Calculated properties

| crystal | symmetry | system | theory | result |
|---|---|---|---|---|
| Ca3P3N7 | P2/c | gap: G0W0, wavelength: 589, thickness: 500 | an independent-particle absorption spectrum (r2SCAN, shifted to G0W0's gap) | computed height of the onset of absorption above the band gap 0.13 eV; refractive index at 589 nm 2.02; birefringence at 589 nm 0.051 |
| ZrFe5 | F-43m | - | r²SCAN | density 7.57 g/cm³; energy above competing phases -9 meV/atom; cohesive energy 4.95 eV/atom; states at Fermi level 0.39 per eV per atom |